DFT results

crystal, system, method, remark, "core-level C 1s binding-energy shift (relative to C bonded to 3 H and N in gaseous Hf(NEtMe)4, a mean over 4 such atoms) [eV]"
α-cristobalite SiO2(101) with 4.9 single silanols per nm², "C atom (in C6H16HfN2; bonded to 3 H and N; one of 2 alike) of the adsorbed product of the step O-Hf(NEtMe)3* + H → O-Hf(NEtMe)2* + HNEtMe (earlier: Hf(NEtMe)4 binds at O-H and loses NEtMe as HNEtMe), coverage 0.61 per nm²", PBEsol ΔSCF on r²SCAN+rVV10 geometries, not checked against measurements; the product may have lower forms, 0.13